DFT results

r2SCAN+D4 predicts that Mg4ZnS2TeSe2 (Cm) (remark: doubtful: it includes the strain energy of another functional's geometry) has an energy of mixing from Mg4ZnS2Se3 and Mg4ZnS2Te3 in the Imm2 structure of 14.08 meV/atom.